First-principles data

Within mTASK, rhombohedral La4RhAu2In (space group #166) is found to have an electronic density of states near the Fermi level (within about 0.2 eV) of 0.486 states/eV per atom.